crystal & space group & method & result \\
\hline
Mn$_2$Co$_2$N & Cmmm, No. 65 & r²SCAN & density of electronic states g(E) within roughly 0.2 eV on either side of the Fermi level 0.644 states/eV per atom; spin polarization near the Fermi level -32.28 %; maximum spin magnetic moment on a single atom 2.960 Bohr magnetons \\
Ta$_3$Mg & Pm$\bar{3}$n, No. 223 & PBE & density of electronic states g(E) within roughly 0.2 eV on either side of the Fermi level 1.371 states/eV per atom \\